GaN(10-10), with one OH on each top Ga and one H on each top N, after adsorbing 4.1 HF per nm², 0.99 nm² cell; HSE06//r²SCAN+rVV10 (remark: a rebuilt layer, which a real surface needn't reach); highest occupied level of the slab's upper half (relative to vacuum): -6.77 eV; lowest unoccupied level of the slab's upper half (relative to vacuum): -2.97 eV
Pca2_1 HfO2 with 12.5 cat.% Y clustered on adjacent cation sites and compensating V_O on 3.12% of O sites, uniform P → −P switching, O through the cation planes via Pbcm, unstressed Hf28Y4O62 cell; HSE06 on r²SCAN+rVV10 geometries; calculated band gap (at the transition state): 4.89 eV
cristobalite-like GeSe2 (I-42d), F on Se's site; r²SCAN+rVV10; distance from the F atom to its nearest neighbour, Ge (charge -3): 1.78 Å; displacement of the F atom from the lattice site (charge -3): 1.13 Å
bromellite (beryllium monoxide), chromium interstitial, most stable configuration on the diffusion path; DFT-PBEsol (remark: a rival form or path lies close; not checked against measurements); relaxation volume (charge +3, Fermi level at the valence band top): 18.8 Å³; relaxation volume (charge +3, Fermi level at the conduction band bottom): 41.9 Å³
low quartz (silicon(IV) oxide), defect pair of arsenic on the silicon site and tin on the silicon site, charge 0, spin 1/2, about C1 symmetry, nucleus: Sn with 4 O at 1.90 to 1.93 Å, part of the defect, 3.25 Å from the atom with the most spin; hybrid DFT (HSE06) (remark: this charge is never the stable one; the isotropic part lacks core polarization); principal ¹¹⁹Sn hyperfine value (smallest in size): -28.5 MHz; principal ¹¹⁹Sn hyperfine value (middle in size): -30.0 MHz; principal ¹¹⁹Sn hyperfine value (largest in size): -32.8 MHz
O-for-C substitution in the near-interface region of SiO2 on polar-oriented 4H-SiC, SiO2 on C-face 4H-SiC(000-1), interface 2, 3.6 Å deep in the 4H-SiC, site with 4 Si neighbours; DFT (r2SCAN) (remark: one site in one model; the same calculation in HSE06 missed its lab check); transition level above valence band of 4H-SiC (+2/0): 0.97 eV
bare Ni(111), ordered monolayer of the carboxylic acid C9H18O2 (R-COOH → RCOO* + ½ H2, R = octyl); BEEF-vdW on rev-vdW-DF2 geometries (remark: this kind of calculation missed its lab check); packing density with the lowest energy per molecule (out of 3.85, 4.81 and 5.5): 3.85 molecules/nm²
gas-phase dissociative electron attachment e⁻ + Mo(CO)(PMe3) → Mo(PMe3)⁻ (as loosely held pieces) + CO; CCSD(T)//ωB97X-D3(BJ) (remark: not checked against measurements; some of this molecule's thresholds have a large triples correction); thermochemical threshold energy at 0 K: 1.14 eV
reaction Ru(tmm)(CO)3* → Ru(CO)3* + tmm* on Al-terminated RuAl(100) precovered with 16.1 H per nm², 1.61 nm² cell, tmm: trimethylenemethane; rev-vdW-DF2 (remark: DFT didn't follow the whole path); Ru-C distance in the transition state (breaking bond): 2.17 Å; magnitude of the transition state's imaginary frequency (rigid slab): 66 cm-1; net Bader charge on the adsorbate in the transition state: -2.48 e; zero-point correction to the forward barrier: -0.11 eV
a-In–Ga–Zn–O with cation ratio In:Ga:Zn = 3:2:1, In atom (bonded to 5 O; to 6 O without the defect; 2.94 Å from the defect) at interstitial H (charge -1; as H on metal; nearest metals In at 1.8 Å, Ga at 2.4 Å, Ga at 2.9 Å, In at 2.9 Å and Zn at 3.0 Å); DFT (r2SCAN) (remark: such values missed their lab check, which had only other elements; a learned potential made the glass; usually not the lowest form at this charge); quadrupole coupling C_Q of ¹¹⁵In: 238 MHz; field-gradient asymmetry η: 0.41
gallium(III) antimonide (F-43m, cubic), Be_i at the Ga-terminated core of the 30° Shockley partial, Burgers vector 1/6⟨112⟩, line along ⟨110⟩, glide plane (111), core structure: glide set, with its core atoms paired along the line, one defect per 17.3 Å of line; DFT (r2SCAN) (remark: this method missed its lab check in Si); binding energy to the dislocation (positive if they attract, charge 0): 0.75 eV
an In dangling bond (backed by two P and one O) near the interface of Al2O3 on In-terminated InP(001), 0.4 Å into the InP from interface 2, the lower cation-terminated (001) face of InP against Al2O3, total charge 0, reaction: In-H → H in one of that atom's back bonds; HISS + transition-state theory with a kT/h prefactor (remark: one path at one site in one model; the bonds that change differ from those named; not checked against measurements); log10 of the zero-point-corrected forward rate per second (at 125 °C): -3.2; log10 of the zero-point-corrected forward rate per second (at 400 °C): 3.6
reaction Al(Me-amd)(CH3)* → Al(CH3)* + Me-amd* on Al/Cu-terminated θ-CuAl2(101), Me-amd: N,N'-dimethylacetamidinate; r²SCAN+rVV10//rev-vdW-DF2 (remark: the same calculation in rev-vdW-DF2 missed its lab check); activation barrier from the adsorbed reactant: 0.56 eV
hydrogenated amorphous silicon, with 10% H (modelled as H12Si108), reaction Si-H + H2S → Si-SH + H2 of one molecule with one Si-H bond, at one 1.5 Å bond picked for a low product, with the attacked Si bonded to 1 H and 3 Si, and the leaving H to 1 Si; r²SCAN+rVV10 (remark: barely checked against measurements; a learned potential made the glass; other bonds change too; probably about 0.2 eV too low, to judge by coupled cluster on molecules; includes the molecule's move from another atom, where it may react more easily); activation barrier (from the molecule's lowest state beside the bond): 1.81 eV
bilayer of BiTeI (Te-Bi-I from the bottom) on BiTeI (I-Bi-Te from the bottom) in AcB AcB stacking, registry given bottom first, anions in caps; rev-vdW-DF2 (remark: not checked against measurements); valence band maximum relative to the vacuum above: -5.614 eV; conduction band minimum relative to the vacuum above: -4.597 eV
aqueous oxidation of the Si-Si bond of Si(OH)-Si at a corner of a ten-atom cage cut from silicon and capped with H, as on a (111) face (a cluster model of silicon) by H2SO5, microsolvated by 3 additional waters, 1 M etchant with its components preassociated, oxidation via a stepwise route; ωB97M-V/SMD//B3LYP-D4 (remark: this method missed its lab check; the change with temperature is unreliable); Gibbs energy barrier at 80 °C (largest rise from the reactants or any minimum reached first): 106.6 kJ/mol; log10 of the Eyring rate per bond in s⁻¹ (80 °C, 1 mol/L of preassociated etchant): -2.9; Gibbs energy barrier at 130 °C (largest rise from the reactants or any minimum reached first): 116.5 kJ/mol; log10 of the Eyring rate per bond in s⁻¹ (130 °C, 1 mol/L of preassociated etchant): -2.2
fluorite PtAl2(110) roughened by 0.5 monolayer of its own atoms on random lattice sites, mean value from 2 model surfaces, 148 Å² per periodic surface cell; r²SCAN + Boltzmann transport (remark: this method missed its lab check on pure metals); diffuseness 1 - p of electron scattering (share of drift momentum lost, 0 if specular): 0.739; added resistivity times thickness per surface of a thick film (averaged over current directions): 10.75 μΩ cm nm; added resistivity times thickness per surface of a thick film (current along [1-10]): 9.59 μΩ cm nm; added resistivity times thickness per surface of a thick film (current along [001]): 11.90 μΩ cm nm
gas-phase reaction e + Mn(CF3)(CO)4 → CF3⁺ + Mn(CO)4 + 2e; B2GP-PLYP-D3(BJ)//ωB97X-D3(BJ) (remark: not checked against measurements; a ground state's spin is unsure; spin-contaminated); thermochemical threshold energy at 0 K: 11.98 eV
wurtzite aluminium nitride, defect pair of boron on the aluminum site and yttrium on the aluminum site, charge -1, spin 1/2, about Cs symmetry, nucleus: N with 4 Al at 1.85 to 1.89 Å, 2.98 Å from the atom with the most spin; hybrid DFT (HSE06); net p spin on the atom (in its PAW sphere): 0.022 electrons
adjacent Nb-on-W and Cl-on-S substitution pair in suspended monolayer 2H-WS2; rev-vdW-DF2 (remark: not checked against measurements); binding energy (positive if they attract) (between neutral defects): 1.99 eV
bare β-Si3N4(0001), F atom (in C4F5; bonded to C; F-C 1.29 Å; one of 3 alike) of reacted octafluorocyclobutane (split into C4F5 (on N and Si) and 3 × F (on Si)), coverage 0.67 per nm²; PBEsol ΔSCF on r²SCAN+rVV10 geometries (remark: its lab check passed, but had no case like this; the surface is metastable, as it has a lower form; other products may be lower); core-level F 1s binding energy (from the vacuum level of the adsorbate-free surface, calibrated to one measured line): 693.88 eV
Y2Si2O7 (amorphous), one Ne atom, at one cell's bottleneck, in a ring of 2 Y, 2 Si and 4 O atoms, centred 1.53 Å from the nearest atom of the undisturbed glass, closest contact Ne to O 2.32 Å; transition-state theory on r²SCAN+rVV10 (remark: not checked against measurements; a learned potential made the glass; bonds of the glass change; uncertain by an order of magnitude or more; a real film may be far more permeable); log10 of the permeability in mol/(m s Pa) (that cell's, dilute gas, 25 °C): -48.9; log10 of the permeability in mol/(m s Pa) (that cell's, dilute gas, 200 °C): -35.9; log10 of the permeability in mol/(m s Pa) (that cell's, dilute gas, 400 °C): -29.4; log10 of the permeability in mol/(m s Pa) (that cell's, dilute gas, 900 °C): -22.7
a-In–Ga–Zn–O with cation ratio In:Ga:Zn = 2:1:1, O atom (bonded to 2 In and 1 Ga; 2.55 Å from the defect) at an O vacancy with one H 2.1 Å away (charge -1; as H on metal; the missing O was bonded to 2 In and 1 Ga; the metals nearest to the vacant site are Ga at 1.5 Å, In at 1.7 Å, In at 2.3 Å, Ga at 3.8 Å and In at 3.9 Å); DFT (r2SCAN) (remark: such values missed their lab check; a learned potential made the glass; metals trap two of the electrons, and in HSE06 such forms are almost never as stable as charge +1); quadrupole coupling C_Q of ¹⁷O: 5.65 MHz; field-gradient asymmetry η: 0.23
pre-reaction complex of the gas-phase protolysis ReCl5 + (CH3)3CNH2 → Re((CH3)3CNH)Cl4 + HCl, triplet spin state; ωB97X-D3(BJ) (ωB97X-V for some structures); entropy at 298 K and 1 bar relative to the separated reactants: -182.9 J/(mol K)
antipolar orthorhombic (Pbca) ZrO2 with Sc on 3.12% of the cation sites and Cl on 1.56% of the anion sites, stress-free, one quasi-random Zr31ScO63Cl cell; HSE06 on r²SCAN+rVV10 geometries (remark: not checked against measurements); highest filled level relative to the polar Pca21 phase's (aligned at the anions): -0.09 eV; lowest empty level relative to the polar Pca21 phase's (aligned at the anions): -0.13 eV
uncovered (110) face of molybdenum, N atom (bonded to 2 C and Zr) of intact adsorbed Zr(NEtMe)4, adsorption density 0.65 nm⁻²; PBEsol ΔSCF on r²SCAN+rVV10 geometries (remark: not checked against measurements; the hole is probably overscreened in this small cell; a charge-transfer final state, so the main line may lie higher); core-level N 1s binding-energy shift (relative to N bonded to 2 C and Zr in gaseous Zr(NEtMe)4, after adding the adsorbate-free surface's work function): 0.09 eV
dissociation of adsorbed CH2NCH into adsorbed CH2 and HCN on the Al-terminated Ni2Al3(10-11) surface; rev-vdW-DF2; N-C distance in the transition state (breaking bond): 2.04 Å; magnitude of the transition state's imaginary frequency (rigid slab): 361 cm-1; net Bader charge on the adsorbate in the transition state: -3.13 e; zero-point correction to the forward barrier: -0.12 eV
SiH3Cl adsorbed on Si-terminated TaSi2(10-12) precovered with 6.5 I per nm², 1.53 nm² cell; rev-vdW-DF2 (remark: a rough estimate, and no saddle; the path's top lies elsewhere); energy to press the molecule through the layer, relative to the gas: 1.27 eV
a-In–Ga–Zn–O with cation ratio In:Ga:Zn = 1:4:1, O atom (bonded to 3 Ga and 1 Zn at 1.85 to 2.20 Å), defect-free quenched configuration #5; LAK on r²SCAN geometries (remark: such values missed their lab check; a learned potential made the glass); quadrupole coupling C_Q of ¹⁷O: 3.69 MHz
single iron atom on the (100) face of platinum; r²SCAN+rVV10; distance to the nearest Pt atom (at its lowest site): 2.44 Å; height above the clean surface's outermost atom (at its lowest site): 1.45 Å; Bader charge (at its lowest site): 0.86 e; magnitude of its Hirshfeld spin moment (at its lowest site): 3.69 μB
thermal ALD of ZrAl3 on Al-terminated D023-ZrAl3(110) from Zr(CH3O)(MeCp)2(CH3), then AlCl3, then H2, doses: 10 Pa for 2 s then 100 Pa for 10 s then 100 Pa for 10 s, with 5 s purges; a mean-field microkinetic model on optB88-vdW//rev-vdW-DF2 (worse than guessing on published processes) (remark: this model missed its lab check; the model has no sink for the precursor's carbon, so any that stays limits growth; no growth of ZrAl3, with solid ZrC favoured; that may be false, as this functional puts deposition too far uphill); net Al growth per cycle (100 °C): -0.012 atoms/nm²; net Zr growth per cycle (100 °C): 0.00 atoms/nm²; net Al growth per cycle (200 °C): -0.17 atoms/nm²; net Zr growth per cycle (200 °C): -0.055 atoms/nm²
the aqueous cleavage of the Si-O bond of SiF3-OPO(OH)2 (a cluster model of phosphosilicate glass) by water (helped by H3PO4), 3 further explicit waters, etchant at 1 mol/L, associative path; PBE0-D3(BJ)/SMD//B3LYP-D4 (remark: this method missed its lab check; the change with temperature is unreliable); log10 of the Eyring rate per bond in s⁻¹ (80 °C, 1 mol/L of etchant): 8.2; log10 of the Eyring rate per bond in s⁻¹ (160 °C, 1 mol/L of etchant): 8.9